DFT results

Within SCAN, MgTi2B6 (P6/mmm) is found to have a DOS within ~0.2 eV of EF of 0.193 states/eV per atom.

Within r2SCAN meta-GGA, WSiC2 (R3m) ([1-100] axis strained uniaxially by -0.8%) is found to have a DOS within ~0.2 eV of EF of 0.393 states/eV per atom, an average Fermi velocity of 3.474 10⁵ m/s, a strain energy per atom of 0.933 meV atom⁻¹ and a uniaxial stress σ (positive in tension) of -3.078 GPa.

Within DFT (PBEsol), Cr4C3O (Cmmm) is found to have a DOS within ~0.2 eV of EF of 0.952 states/eV per atom, a spin polarization near the Fermi level of 59.63 %, a modulus of rigidity (Hill average) of 109.6 GPa, an isotropic Young's modulus in the Voigt–Reuss–Hill (VRH) scheme of 292.0 GPa, a largest single-site spin moment (m_max) of 1.368 μ_B and a Voigt-Reuss-Hill Poisson ratio ν_VRH of 0.332.

TiNi2Pt (P4/mmm) (+3% biaxial strain in the (001) plane) was studied in optB88-vdW (remark: doubtful: the average over energy may be far from the value at the Fermi level itself, and can even change the other way), where its DOS within ~0.2 eV of EF equals 0.636 states/eV per atom.

Within DFT (PBEsol), CdSnS (P3m1) ((0001)-plane biaxial strain: +2.4%) is found to have a DOS within ~0.2 eV of EF of 0.328 states/eV per atom, an average Fermi velocity of 7.167 10⁵ m/s, a strain energy per atom of 4.117 meV atom⁻¹ and an avg. in-plane stress (+ = tension) of 1.176 GPa.

Within DFT-LDA, SnGe2S4Te2 (Cm) is found to have a DOS within ~0.2 eV of EF of 0.226 states/eV per atom.

Within DFT-LDA, In2B2As3Sb (Fmm2) (under 1 GPa) is found to have a DOS within ~0.2 eV of EF of 0.056 states/eV per atom.

Within r2SCAN meta-GGA, Cu3Ag2Sn (Amm2) is found to have a DOS within ~0.2 eV of EF of 0.289 states/eV per atom.

Within r2SCAN+SOC, B2 CoGa (Pm-3m) is found to have a DOS within ~0.2 eV of EF of 0.617 states/eV per atom and an average Fermi velocity of 2.647 10⁵ m/s.

Al4N3P (Amm2) was studied in vdW-DF2, where its DOS within ~0.2 eV of EF equals 0.021 states/eV per atom, its modulus of rigidity (Hill average) equals 87.58 GPa, its isotropic Young's modulus in the Voigt–Reuss–Hill (VRH) scheme equals 215.2 GPa, its Voigt-Reuss-Hill Poisson ratio ν_VRH equals 0.229, its Vickers hardness predicted by an empirical model equals 13.22 GPa and its aggregate compressional wave velocity VP equals 9.400 km/s.

BaAg2GaSe4 (I-42m) was studied in HSE06 hybrid DFT, where its DOS within ~0.2 eV of EF equals 0.334 states/eV per atom.

Within MS2, Hf6PdGa2 (P-62m) is found to have a DOS within ~0.2 eV of EF of 0.914 states/eV per atom.

Co7Sn (Fm-3m) was studied in DFT (PBEsol), where its DOS within ~0.2 eV of EF equals 1.323 states/eV per atom, its spin polarization near the Fermi level equals -67.68 % and its largest single-site spin moment (m_max) equals 1.728 μ_B.

Y4Rh2Co2BC (I4/mmm) (-1.5% [001] uniaxial strain, lateral dimensions fixed) was studied in HSE06 hybrid DFT, where its DOS within ~0.2 eV of EF equals 0.300 states/eV per atom, its spin polarization near the Fermi level equals 0.12 % and its largest single-site spin moment (m_max) equals 1.438 μ_B.

Within r2SCAN+rVV10, Fe2Pd3Ni3 (Pmmm) ((001)-plane biaxial strain: -2%) is found to have a DOS within ~0.2 eV of EF of 0.604 states/eV per atom, a spin polarization near the Fermi level of -57.17 %, a largest single-site spin moment (m_max) of 3.400 μ_B, an orbital magnetic moment of the most magnetic element of 0.048 μ_B, a strain energy per atom of 8.978 meV atom⁻¹ and an avg. in-plane stress (+ = tension) of -5.862 GPa.

Within vdW-DF-cx, HfZr4Zn (P4/mmm) ((100)-plane biaxial strain: -0.75%) is found to have a DOS within ~0.2 eV of EF of 1.308 states/eV per atom.